2H-AlN(10-10) surface, t_film = 16.2 Å by r²SCAN -> γ_surf 2.4 J/m^2
In2Al2N3P (space group Cm), (010) surface, 3.5 Å film by PBEsol -> γ_surf 0.9 J/m^2
HfSiO4 (space group Cmmm), (010) surface, 12.9 Å film by PBE (remark: doubtful: it includes the strain energy of another functional's geometry) -> γ_surf 1.1 J/m^2
Zn2SSe(11-20) surface (space group P3m1, No. 156), t_film = 7.9 Å by RPBE (remark: doubtful: it includes the strain energy of another functional's geometry) -> γ_surf 0.2 J/m^2
hcp Pd (space group P63/mmc), (0001) surface, 4.6 Å film by r²SCAN (remark: doubtful: it includes the strain energy of another functional's geometry) -> γ_surf 1.4 J/m^2 [experiment: Pd (fcc, Fm-3m): mean surface energy = 2.1 J/m²]
KNa2SbS4(001) surface (space group I-42m, No. 121), t_film = 11.7 Å by PET-OMat-S (machine-learned potential) -> γ_surf 0.1 J/m^2
cuprite (Cu2O), (111) surface plane, t_film = 7.3 Å by AM05 -> γ_surf 1.0 J/m^2
ZnSiN2(11-20) surface (space group R3m, No. 160), t_film = 9.2 Å by PBEsol -> γ_surf 1.2 J/m^2
InCu3O2 (space group R-3m), (0001) surface, 9.7 Å film by PBEsol -> γ_surf 0.2 J/m^2
InGaAsSb(11-20) surface (space group P3m1, No. 156), t_film = 4.3 Å by PET-OMat-S (machine-learned potential) -> γ_surf 0.2 J/m^2
Fe2Co(100) surface (space group Fmmm, No. 69), t_film = 7.1 Å by MEAM (force field) -> γ_surf 2.4 J/m^2
Ga2InP2As(010) surface (space group Imm2, No. 44), t_film = 12.0 Å by r²SCAN -> γ_surf 0.9 J/m^2
chalcopyrite CuInSe2(110) surface (space group I-42d, No. 122), t_film = 6.2 Å by PBEsol (remark: doubtful: it includes the strain energy of another functional's geometry) -> γ_surf 0.4 J/m^2
CoNiAl2(100) surface (space group P21, No. 4), t_film = 9.1 Å by r²SCAN (remark: doubtful: it includes the strain energy of another functional's geometry) -> γ_surf 2.0 J/m^2
Pb4SnSe5(11-20) surface (space group R-3m, No. 166), t_film = 6.4 Å by PET-OMAD-S (machine-learned potential) -> γ_surf 0.6 J/m^2
HfO2(001) surface (space group Pbca, No. 61), t_film = 10.1 Å by optB88-vdW (remark: doubtful: it includes the strain energy of another functional's geometry) -> γ_surf 2.1 J/m^2
TaNb3(110) surface (space group Fm-3m, No. 225), t_film = 4.7 Å by PBE -> γ_surf 2.2 J/m^2
TiNbO4(100) surface (space group I-4m2, No. 119), t_film = 5.9 Å by PET-OMat-S (machine-learned potential) -> γ_surf 0.6 J/m^2
AuCuSn2(11-20) surface (space group P-3m1, No. 164), t_film = 8.6 Å by PBEsol (remark: doubtful: it includes the strain energy of another functional's geometry) -> γ_surf 0.9 J/m^2
GaAlN2(110) surface (space group P4/mmm, No. 123), t_film = 6.2 Å by PBEsol -> γ_surf 1.2 J/m^2
GeSiO4 (space group I41md), (110) surface, 8.6 Å film by PBEsol -> γ_surf 1.1 J/m^2
Li3LaCSe(11-20) surface (space group P3m1, No. 156), t_film = 4.0 Å by PBEsol (remark: doubtful: it includes the strain energy of another functional's geometry) -> γ_surf 0.7 J/m^2
tetragonal CuZr2(110) surface, t_film = 6.8 Å by PBEsol -> γ_surf 1.9 J/m^2
WZ AlAs(11-20) surface, t_film = 8.0 Å by PBE+D3(BJ)-ATM -> γ_surf 0.8 J/m^2